Calculated properties

Task: estimate the HSE06 hybrid DFT result for neutral gallium on the aluminum site (site 3 of 3) in Al3Ga5AsSb7 (space group Pmm2, #25) (32-atom cell, from the pure elements) (remark: doubtful: it includes the strain energy of another functional's geometry).
Answer: ΔEf 0.20 eV

Q: What does PBE0+SOC give for In2SiS (space group P-4m2, #115)?
A: The bulk modulus B0 is 56 GPa.

Task: estimate the PET-OMat-S (machine-learned potential) result for RuAgCsBrCl5 (space group P1, #1).
Answer: volume per atom 34.4 Å³/atom

Task: estimate the HSE06 hybrid DFT result for CoMnSe2 (space group P-4m2, #115) (remark: doubtful).
Answer: maximum atom-resolved spin moment 4.093 μ_B

Q: What does HSE06 hybrid DFT give for CoAsO4 (space group Imma, #74)?
A: The computed Eg (direct) is 4.581 eV.

Q: What does DFT (PBEsol) give for the Pt3YAs(100) surface (space group I4mm, #107) (10.0 Å film)?
A: The vacuum work function is 4.03 eV.

Task: estimate the HSE06 hybrid DFT result for the SnIn2ZnSb4(100) surface (space group I-42m, #121) (9.6 Å film).
Answer: ionization energy 5.13 eV

Task: estimate the HSE06 hybrid DFT result for the SnPbPo2(11-20) surface (space group R-3m, #166) (4.6 Å film).
Answer: EA 3.59 eV

Task: estimate the PBEsol+SOC result for CeLi3As2 (space group P-3m1, #164).
Answer: magnetic moment per atom 0.15 μ_B/atom

Task: estimate the r2SCAN meta-GGA result for Ni4SrP2 (space group P42/mnm, #136).
Answer: lattice parameter a 7.350 Å, cell length c 3.498 Å, mass density 6.755 g/cm^3, mean nearest-neighbour distance 2.372 Å and shortest interatomic distance d_min 2.291 Å

Q: What does DFT (PBEsol) give for a neutral vacancy on the germanium sublattice (site 2 of 2) in La8Ge5As (space group I-4, #82) (28-atom cell, from the pure elements)?
A: The ΔEf is 2.63 eV.

Task: estimate the AM05 result for Ti2TaW2N5 (space group P3m1).
Answer: density of states within about 0.4 eV of the Fermi energy 0.436 states/eV per atom

Q: What does DFT (PBEsol) give for Ga3Co2V (space group P4/mmm, #123)?
A: The C33 is 220.7 GPa, the C44 is 128.4 GPa, the Poisson's ratio (Voigt–Reuss–Hill average) is 0.309, the longitudinal sound speed in the polycrystalline material is 5.837 km/s, the speed of sound (shear waves, polycrystal) is 3.067 km/s and the Debye temperature derived from elastic moduli is 443.9 K.

Q: What does DFT (PBEsol) give for PdCo4 (space group P-3m1, #164)?
A: The speed of sound (shear waves, polycrystal) is 3.248 km/s and the Debye temperature derived from elastic moduli is 480.2 K.

Task: estimate the r2SCAN+rVV10 result for the AlAg(0001) surface (space group P63/m, #176) (9.4 Å film) (remark: doubtful: it includes the strain energy of another functional's geometry).
Answer: surface energy σ 0.97 J m-2

Q: What does HSE06 hybrid DFT give for a neutral vacancy on the carbon sublattice (next to 2 Nb, 1 Ti and 3 W) in WNb2TiC2 (space group Pm, #6) (24-atom cell, from the pure elements) (remark: doubtful: it includes the strain energy of another functional's geometry)?
A: The ΔEf is 2.98 eV.

Task: estimate the SCAN+rVV10 result for Al8As3PSb4 (space group R-3m).
Answer: density of states within about 0.4 eV of the Fermi energy 0.336 states/eV per atom

Task: estimate the MACE-MPA-0 (machine-learned potential) result for gold-site silver in AuZr (space group P4/nmm, #129) (1 in 16).
Answer: substitutional energy 0.74 eV

Task: estimate the HSE06 hybrid DFT result for gold-site palladium in AuLiP2 (space group Cc, #9) (1 in 10).
Answer: computed largest gap near EF 0.323 eV and computed E_gap (HOMO-LUMO) 0.000 eV

Q: What does N12 give for Ge substituting for As in BaTiAs2O8 (space group C2/m) (1 in 8) (remark: doubtful: it includes the strain energy of another functional's geometry)?
A: The substitutional energy is 1.06 eV.

Q: What does r2SCAN meta-GGA give for a (110) thin film of AlNiPt2Co2 (about 8 Å thick, with Cu for the outermost Al)?
A: The density of states within about 0.2 eV of the Fermi energy is 0.827 states/eV per atom, the degree of spin polarisation around EF is -36.11 % and the maximum atom-resolved spin moment is 2.247 μ_B.

Q: What does MACE-MPA-0 (machine-learned potential) give for the (010) surface of Hf4CN (space group Cmmm) (11.3 Å film)?
A: The surface energy σ is 1.96 J m-2.

Task: estimate the DFT (PBEsol) result for the NbTaSe8(100) surface (space group P422, #89) (5.9 Å film).
Answer: density of states within about 0.2 eV of the Fermi energy 0.494 states/eV per atom

Q: What does SG4 give for AuNiV2 (space group P4/mmm, #123)?
A: The density of states within about 0.4 eV of the Fermi energy is 1.060 states/eV per atom.